| Crystal | Space group | Case | Theory | Remark | Result |
|---|---|---|---|---|---|
| m-hafnia | - | Sr–S complex (Sr_Hf–S_O), charge +1, spin 1/2, on the O site with 3 Hf at a mean 2.08 Å, about C1 symmetry, nucleus: Sr with 6 O at 2.25 to 2.51 Å and 1 S at 2.74 Å, part of the defect, 2.74 Å from the atom with the most spin | PBEsol on HSE06 geometries | this charge is never the stable one | C_Q(⁸⁷Sr) 74.6 MHz; integrated spin magnetization in the atom's Voronoi volume 0.022 electrons |
| HfZrO₄ (HZO) | Pc | Ti–Sr complex (Ti_Hf–Sr_Hf), polar orthorhombic phase, Hf and Zr in alternate (001) planes, charge -1, spin 1/2, about C1 symmetry, nucleus: Sr with 8 O at 2.33 to 3.02 Å, part of the defect, 2.33 Å from the atom with the most spin | PBEsol on HSE06 geometries | this charge is never the stable one; the sign means little, as η is near 1 | C_Q(⁸⁷Sr) -31.7 MHz |